Calculated properties

Task: estimate the r²SCAN + T-matrix and Boltzmann transport result for La on C's site in 4H-SiC (space group P63mc) (4H polytype, hexagonal (h) C site, charge +3, La relaxed off the site, no free-carrier scattering, averaged over directions) (remark: this method missed its lab check on dopants that give free carriers; the defect's scattering is probably a little low; rough, as it's largely extrapolated to long waves).
Answer: lattice part of the thermal conductivity at 300 K with 1 × 10²¹ defects per cm³ 30.7 W m⁻¹ K⁻¹